First-principles data

TiW<sub>2</sub>Se<sub>3</sub>Te<sub>3</sub>, nanosheet
functional: PBE
remark: doubtful: the cell and its end members may not have kept one structure
alloy formation energy referenced to the corresponding TiSeTe and WSeTe sheets: 63.33 meV atom⁻¹